Simulation summary

Crystal & System & Method & Remark & Result \\
\hline
Ir(111) (clean surface) & surface Ir atom (bonded to 9 Ir, and to F of the adsorbate; level with the adsorbate-free surface's top heavy atom; one of 2 alike) beside reacted F2 (split into 2 × F (on Ir)), 0.98 nm⁻² coverage & r²SCAN on r²SCAN+rVV10 geometries & other products may be lower & Bader atomic charge q(Ir) in the electronic ground state 0.33 e; q_Bader(Ir) with the core hole (hole charge included) 0.14 e \\
gaseous TeCl(SMe)⁻ & doublet, anion of: chloro(methanethiolato)tellurium & ωB97X-D3(BJ) & - & ZPE 1.069 eV; lowest normal-mode frequency (harmonic) 47 cm⁻¹; maximum harmonic vibrational wavenumber 3146 cm⁻¹ \\
4H-silicon carbide & interstitial Co atom (Coᵢ), μ_tot(q = +1) = 2 μB, μ_tot(q = 0) = 1 μB, q = +1 in a metastable atomic configuration & r²SCAN & one charge is never the lowest (negative U); such barriers missed their lab check, and real ones can be far lower & Marcus barrier for electron capture in charge state +1 0.88 eV; ΔEb for hole capture, q = 0 (classical, from potential energy curves along the configuration coordinate) 0.37 eV; hole capture barrier from Marcus theory (initial charge state 0) 0.18 eV \\
CH2CH(CH2)O adsorbed on Mo(321) & - & rev-vdW-DF2 & - & net charge of the adsorbed species by Bader analysis -1.43 e; adsorption-induced work function shift Δφ for a surface area of 1.11 nm² per adsorbate -0.28 eV; highest harmonic vibrational frequency of the adsorbate 2977 cm⁻¹ \\
trigonal yttrium oxyfluoride & B substitutional on F (B_{F}), dopant-favourable growth limit, (Δμ_B, Δμ_F) = (-0.64, -5.94) eV with respect to the elements & r²SCAN with HSE06 band edges & an unsure finite-size correction; not checked against measurements & defect formation energy at the valence band maximum (q = +4) -11.60 eV; defect formation energy at the valence band maximum (q = -4) 27.77 eV; ΔHf (EF = E_VBM + Eg/2) 1.68 eV \\
In₂O₃:Ge (Ia-3, 6.25% of In sites, [Ge] = 1.9×10²¹ cm⁻³) & neutral dopant in a periodic supercell, site coordinated by 6 O, undoped r2SCAN lattice parameters, site symmetry -3, without SOC & r²SCAN & not checked against measurements; another form is close in energy, and other methods may prefer it & Fermi-surface band velocity as a fraction of the undoped band's, corrected for folding by the dopant superlattice 1; Fermi-surface spectral weight of the unfolded band 95 %; Ge band character at EF 3.4 %; projected weight of the undoped band on the atom to be replaced, at the Fermi surface 3.5 % \\
B3 aluminium phosphide & C substitutional on P (C_{P}), q = -1, defect density 1×10²⁰ cm⁻³, without phonon-carrier scattering & PBEsol (partly with r²SCAN force constants) + T-matrix and Boltzmann transport & the same calculation in r2SCAN missed its lab check on dopants that give free carriers; the defect's scattering is probably a little low & phonon thermal conductivity at room temperature with mean free paths limited to 20 nm by boundary scattering 9.57 W/(m K); phonon thermal conductivity at room temperature with mean free paths limited to 100 nm by boundary scattering 20.2 W/(m K); phonon thermal conductivity at room temperature with mean free paths limited to 1000 nm by boundary scattering 39.3 W/(m K) \\
a shorted capacitor of polar (Pca21) HfO2 (111) between Rh(111) electrodes & 6 cation planes thick, fcc Rh strained to fit the film, abrupt single-domain model, polarization counted from cubic fluorite & PBEsol on r²SCAN+rVV10 geometries & not checked against measurements & electric field in the film perpendicular to the interfaces (positive in the polarisation direction) 0.7 MV/cm \\